At the r2SCAN meta-GGA level, CaCu3Mn2O12Ru2 [C2/m] shows an E_f of -1.54 eV/atom.

According to r2SCAN meta-GGA, CdMg5O6 [P-3m1] has an E_f of -2.65 eV/atom.

According to r2SCAN meta-GGA, InNb5 [Cmmm] has an E_f of -0.05 eV/atom.

According to r2SCAN meta-GGA, Nb2Co3Si [P63/mmc] has an E_f of -0.35 eV/atom.

According to r2SCAN meta-GGA, ZrTiN2 [R-3m] has an E_f of -1.89 eV/atom.

According to r2SCAN+rVV10, PbAlIO6 [P312] has an E_f of -1.48 eV/atom.

According to r2SCAN+rVV10, chalcopyrite MgSiP2 [I-42d] has an E_f of -0.52 eV/atom.

According to r2SCAN meta-GGA, Ag8SiS6 [Pna21] has an E_f of -0.29 eV/atom.

At the r2SCAN meta-GGA level, Nb2Cr2C3 [R-3m] (no spin) shows an E_f of -0.25 eV/atom.

According to r2SCAN meta-GGA, In4PdSr [Cmcm] has an E_f of -0.55 eV/atom.

At the r2SCAN meta-GGA level, Rh5Ru4 [I4/mmm] shows an E_f of 0.02 eV/atom.

According to r2SCAN+rVV10, BLiO2 [I-42d] has an E_f of -2.60 eV/atom. Experimentally, BLiO2 (monoclinic, P21/c) has a formation enthalpy of -1019.2 kJ/mol (298 K).